| Formula | Space group | System | Method | Remark | Result |
|---|---|---|---|---|---|
| Cu3Au-type Ni3In | - | under uniaxial strain of -1.2% in the [001] direction | HSE06 | - | lowest optical phonon frequency at Γ (imaginary shown as negative) 146.0 cm-1 |
| CaPdBi2O6 | R3 | - | HSE06 | - | theoretical energy band gap 2.3 eV |
| ordered BaSi0.5Ge0.5 | No. 38 | - | LDA | - | density of electronic states g(E) within roughly 0.2 eV on either side of the Fermi level 0.342 states/eV per atom |
| PtGaAgZn | No. 99 | - | PBEsol | - | cell volume per atom 16 Å3/atom |
| Rb2Na2MgZn3As4 | Fmm2 | at 1.5 GPa | PBEsol | - | lowest optical phonon frequency at Γ (imaginary shown as negative) 71.77 cm-1 |
| Ba2Ca2SiGeSe8 | No. 6 | - | PBEsol | without LO-TO splitting | top zone-centre optical mode 438 cm-1 |
| ordered Zr0.25Ti0.75Se2 | No. 8 | - | HSE06 | - | theoretical energy band gap 0.9 eV |
| CdAt2 | No. 137 | - | r2SCAN+D3(BJ) | without LO-TO splitting | top zone-centre optical mode 154 cm-1 |